Calculated properties

RuNiAgAl2 (I4mm), Ir substituting for Ru, 1 in 5 by PBE → lattice parameter a 3.152 Å, lattice parameter c 14.42 Å, mean dopant-site bond length (CN = 9) 2.696 Å, volumetric strain based on volume per atom 0.206 %
MoVS4 (P-3m1), Al substituting for V, 16.7% Al by PBE+D3(BJ) → lattice parameter a 3.156 Å, lattice parameter c 23.66 Å, mean dopant-site bond length (CN = 6) 2.421 Å, volumetric strain based on volume per atom 0.958 %
Ga2Al3AsSb4 (Cm, no. 8) by PBEsol → lattice parameter a 7.411 Å, lattice constant b 4.279 Å, lattice parameter c 17.66 Å
Nb2AsP (Imm2, no. 44), biaxial ε∥ = +2% on (001) ≡ {001}_tet by PBE → lattice parameter a 3.453 Å, lattice constant b 3.502 Å, lattice parameter c 11.39 Å
GeSi2N4 (Imma, no. 74), indium replacing germanium, substitution level 1/4 by PBE → lattice parameter a 5.694 Å, lattice constant b 5.691 Å, lattice parameter c 8.049 Å, mean dopant-site bond length (CN = 6) 2.136 Å, volumetric strain based on volume per atom 3.217 %
CdZnO2 (Pmn21), Fe substituting for Zn, 1 in 8 by PBEsol → lattice parameter a 3.372 Å, lattice constant b 6.095 Å, lattice parameter c 5.340 Å, mean dopant-site bond length (CN = 4) 1.904 Å, volumetric strain based on volume per atom 0.429 %
AlYO3 (P3m1, no. 156) by PBE → lattice parameter a 3.328 Å, lattice parameter c 6.612 Å
AgSbO3 (Fd-3m) by r2SCAN → lattice parameter a 10.29 Å; vs experiment: a = 10.32 Å (pyrochlore type, X-ray powder diffraction)
Ga4TeSe3 (P3m1, no. 156), arsenic replacing selenium (site 1 of 3), (0001)-oriented, in-plane biaxial strain of +2.4%, 1 of 12 sites doped by PBE+D3(BJ) → lattice parameter a 3.949 Å, lattice parameter c 15.46 Å, mean dopant-site bond length (CN = 3) 2.457 Å, volumetric strain based on volume per atom -1.109 %
AlGa3P4 (P-43m, no. 215) by PBEsol → lattice parameter a 5.446 Å, mass per unit volume 3.702 g/cm^3, ⟨dNN⟩ 2.358 Å, mean interatomic distance between phosphorus and its 4 nearest neighbouring atoms 2.358 Å
hexagonal perovskite RbNiCl3 by PBE → lattice parameter a 7.097 Å, lattice parameter c 5.968 Å; vs experiment: a = 6.95, c = 5.9 Å (298 K)
MgZnO2 (P-4m2, no. 115), gold replacing magnesium, (001)-oriented, in-plane biaxial strain of +2%, 1 of 8 sites doped by PBE → lattice parameter a 3.350 Å, lattice parameter c 4.479 Å, mean dopant-site bond length (CN = 4) 2.284 Å, volumetric strain based on volume per atom 1.652 %